Compound & Space group & Functional & Result & lab value \\
\hline
rock-salt calcium selenide & - & PET-OMAD, harmonic, on a structure that the potential relaxed and DFT didn't & ν$_{TO}$(Γ) 179 cm^-1 & zone-centre TO phonon = 168 cm⁻¹ \\
chalcopyrite CdSiAs2 & I-42d & r²SCAN-L & lattice parameter a 5.945 Å; c 10.943 Å & a = 5.884, c = 10.882 Å (chalcopyrite, 298 K) \\